Calculated properties

* Ag2 Cu1 Sn1 (space group No. 225), at 4 GPa: r2SCAN meta-GGA volume 17 Å³/atom
* Ca1 S1 Se1 Sr1 (space group No. 160): SCAN+rVV10 volume 27 Å³/atom
* Hf5 Se4 (space group No. 87): DFT (PBEsol) volume 21 Å³/atom
* In5NP2As2 (space group R3m): r2SCAN meta-GGA volume 25 Å³/atom
* C2 N4 Si1 (space group No. 224), +3% biaxial strain in the (001) plane: r2SCAN meta-GGA volume 21 Å³/atom
* Ge2 La1 Mn1 Pt1 (space group No. 119), -2% biaxial strain in the (001) plane: PET-OMat-S (machine-learned potential) volume 19 Å³/atom
* Fe3 Hf4 Mn1 (space group No. 123): DFT (PBEsol) volume 15 Å³/atom
* argon (space group No. 225), at 4 GPa: DFT-LDA volume 24 Å³/atom
* In1 Ni2 Y2 (space group No. 71): DFT (PBEsol) volume 19 Å³/atom
* Ga3 Nb2 (space group No. 63): DFT (PBEsol) volume 16 Å³/atom
* Al1 Pd4 Zn3 (space group No. 139): r2SCAN+SOC volume 14 Å³/atom
* Cd1 Ni4 Y1 (space group No. 216), -1% biaxial strain in the (001) plane: PET-OMat-S (machine-learned potential) volume 14 Å³/atom
* Ca2 Pb4 S3 Se3 (space group No. 10): HISS volume 27 Å³/atom
* ordered Al0.25Ga0.75N (space group No. 25): DFT (PBEsol) volume 11 Å³/atom
* Pb4SSeTe2 (space group Pmm2): PET-OMAD-S (machine-learned potential) volume 30 Å³/atom
* Np1 Pd2 Si2 (space group No. 139): DFT-LDA (remark: not the ground state) volume 16 Å³/atom